First-principles data

At the DFT-r2SCAN level, rhombohedral Mg₂Pd₄BiSb (R3̄m, rhombohedral) shows a nearest neighbours (Pd–Sb) of 2.73 Å, a nearest neighbours (Mg–Pd) of 2.77 Å and a nearest neighbours (Pd–Bi) of 2.89 Å. At the r2SCAN+rVV10 level, monoclinic Y₆PtTe₃S₂ (C2/m, monoclinic) shows an interband ε2 (3 eV) of 6.0 and an interband ε2 (5 eV) of 9.2. At the DFT-r2SCAN level, tetragonal PdAg₂ (I4/mmm, tetragonal) shows an interband ε2 (3 eV) of 8.7 and an interband ε2 (5 eV) of 4.0. At the DFT-r2SCAN level, monoclinic Pd₃Ag₄Au₂ (C2/m, monoclinic) shows a mean interband ε2 from 800 to 2500 nm of 29. At the DFT-r2SCAN level, orthorhombic Zr₂Pd₈Si (Immm, orthorhombic) shows a field gradient Vzz (Zr) of -4.04 ×10²¹ V/m², a field gradient's asymmetry (Zr) of 0.72, a quadrupole coupling size (Zr) of 17.2 MHz, a highest NQR line (Zr) of 4.77 MHz, a field gradient Vzz (Si) of 3.83 ×10²¹ V/m² and a field gradient's asymmetry (Si) of 0.59. According to r2SCAN+rVV10 shifted to the HSE06 gap, trigonal Sc₃OCl₇ (P3m1, trigonal) has an onset of direct absorption at 1 per μm of 5.07 eV, a calculated onset above band gap of 0.11 eV, an onset of direct absorption at 10 per μm of 5.69 eV, a direct absorption at 589 nm of 0.00 per μm and an efficiency of an ideal solar cell 0.5 μm thick by direct absorption of 0.0 %. At the DFT-HSE06 level, orthorhombic LiYb₂F₇ (Cmm2, orthorhombic) shows a calculated least direct gap of 6.67 eV. At the DFT-r2SCAN level, hexagonal La₂O₂Te (P6₃/mmc, hexagonal) shows a hole mass (in the ab plane) of 0.65 m_e and a hole mass (along c) of 3.0 m_e. At the r2SCAN+U level, monoclinic Sr₂Mn(PO₄)(P₂O₇) (P2₁/c, monoclinic) shows a log moment slope with log volume of 0.11 and a hydrostatic bulk modulus of 66.6 GPa. At the r2SCAN+rVV10 level, hexagonal Co₂AsTe₂ (P6₃/mmc, hexagonal) (remark: metallic, and in good metals electrons carry most of the heat) shows a bulk over shear modulus of 1.95, a longitudinal sound speed of 3.54 km/s, a transverse sound speed of 1.95 km/s, a mean sound speed of 2.18 km/s, a Debye temperature of 243 K and a minimum lattice thermal conductivity of 0.58 W/(m K). According to r2SCAN+rVV10, orthorhombic Si₂H₆S (Pbcn, orthorhombic) has an electron density of states mass of 1.1 m_e, an effective density of conduction states at 300 K of 2.8e+19 per cm³, a distance to the next conduction band of 0.02 eV, a hole mass of 8.7 m_e, a hole density of states mass of 8.6 m_e and an effective density of valence states at 300 K of 6.3e+20 per cm³. At the r2SCAN+rVV10 level, orthorhombic Ba₂HfS₄ (Pnma, orthorhombic) shows an energy above hull of 102 meV/atom, a cohesive energy of 5.51 eV/atom, a density of 4.72 g/cm³ and a formation energy with spin-orbit coupling of -2.159 eV/atom. According to DFT-r2SCAN, BaBON (P21/c) has an electrons per atom (filled shells, N 2p) of 4.4 and a band centre from the valence band top (filled shells, N 2p) of -2.41 eV. According to DFT-r2SCAN, tetragonal SrNb₂Ir₂ (I4/mmm, tetragonal) has a nearest neighbours (Nb–Ir) of 2.59 Å and a nearest neighbours (Sr–Ir) of 3.45 Å. According to DFT-r2SCAN, Tl2ReF6 (P-3m1) has a volume of 16.6 Å³/atom. At the DFT-r2SCAN level, tetragonal BaMgIrGa₂ (P4/mmm, tetragonal) shows an elastic constant (C11) of 209 GPa, an elastic constant (C12) of 18.0 GPa, an elastic constant (C13) of 14.4 GPa, an elastic constant (C33) of 160 GPa, an elastic constant (C44) of 21.7 GPa and an elastic constant (C66) of 27.3 GPa. At the DFT-r2SCAN level, rhombohedral HfTiZn₁₇ (R3m, rhombohedral) shows a formation energy of -0.10 eV/atom. According to r2SCAN+rVV10, monoclinic ordered La₃SbTe₁.₅S₀.₅ (C2/m, monoclinic) has a states at Fermi level with spin-orbit coupling of 0.37 per eV per atom. According to DFT-r2SCAN, YTiSn (P4/nmm) has a plasma frequency of 2.60 eV, a rms Fermi velocity of 3.99 ×10⁵ m/s, a resistivity times mean free path of 30.0 ×10⁻¹⁶ Ω m², a lowest plasma frequency of 1.65 eV, a highest plasma frequency of 2.96 eV and a resistivity times mean free path along best axis of 23.4 ×10⁻¹⁶ Ω m². According to DFT-r2SCAN, tetragonal Pt₂CuSn (P4/mmm, tetragonal) has a field gradient Vzz (Cu) of -4.83 ×10²¹ V/m², a field gradient's asymmetry (Cu) of 0.00, a quadrupole coupling size (Cu) of 25.7 MHz, a highest NQR line (Cu) of 12.8 MHz, a field gradient Vzz (Sn) of -5.43 ×10²¹ V/m² and a field gradient's asymmetry (Sn) of 0.00. At the DFT-r2SCAN level, orthorhombic YZnGa (Immm, orthorhombic) shows an interband ε2 (0.5 eV) of 59, an interband ε2 (0.75 eV) of 20, an interband ε2 (1 eV) of 17, an interband ε2 (1.25 eV) of 18, an interband ε2 (1.5 eV) of 26 and an interband ε2 (2 eV) of 12. At the DFT-r2SCAN level, monoclinic Sc₄ZnGa (P2₁/m, monoclinic) shows a reflectance (450 nm) of 47 %, a reflectance (550 nm) of 50 %, a reflectance (633 nm) of 53 % and a reflectance (650 nm) of 53 %. According to DFT-r2SCAN, Fe3Sn2Ge (P6/mmm) has a magnetic moment of 1.19 μB/atom. According to DFT-r2SCAN, monoclinic Ti₄VPd (C2/m, monoclinic) has a shear modulus of 62.7 GPa, a Young's modulus of 162 GPa, a Poisson ratio of 0.30, a density of 5.98 g/cm³, a hydrostatic bulk modulus of 132 GPa and a universal anisotropy index of 0.34. At the DFT-r2SCAN level, hexagonal MgZn₅ (P6/mmm, hexagonal) shows an electrons per atom (filled shells, Zn 3d) of 10 and a band centre from the Fermi level (filled shells, Zn 3d) of -8.14 eV. According to DFT-HSE06, monoclinic K₂CeDySe₄ (P2/m, monoclinic) (remark: 4f levels left out) has a calculated band gap of 2.78 eV. At the DFT-r2SCAN level, rhombohedral LaPdCuIn (R3m, rhombohedral) shows an electrons per atom (filled shells, Cu 3d) of 9.7, a band centre from the Fermi level (filled shells, Cu 3d) of -3.13 eV, an electrons per atom (filled shells, In 5s) of 1.2, a band centre from the Fermi level (filled shells, In 5s) of -6.07 eV, an electrons per atom (filled shells, In 5p) of 2.3 and a band centre from the Fermi level (filled shells, In 5p) of -2.40 eV. At the DFT-r2SCAN level, cubic MgAlF₆ (Fm3̄m, cubic) shows a mean Bader basin volume (Mg) of 4.4 Å³, a mean Bader basin volume (Al) of 2.9 Å³ and a mean Bader basin volume (F) of 15.2 Å³. At the r2SCAN+rVV10 level, tetragonal KOsP (P4/nmm, tetragonal) shows a net spin moment (with spin-orbit coupling) of 0.12 μB per formula unit. At the r2SCAN+rVV10 level, Tl2ScPuSe4 (P2/m) shows a mean Bader basin volume (Tl) of 30.2 Å³, a mean Bader basin volume (Sc) of 11.2 Å³, a mean Bader basin volume (Pu) of 21.2 Å³ and a mean Bader basin volume (Se) of 32.3 Å³. At the DFT-r2SCAN level, monoclinic Sr₃Ag₂In₄ (C2/m, monoclinic) shows an interband ε2 (3 eV) of 8.2 and an interband ε2 (5 eV) of 4.0. According to r2SCAN+rVV10, KLiRhCl6 (P312) has a magnetic moment of 0.11 μB/atom.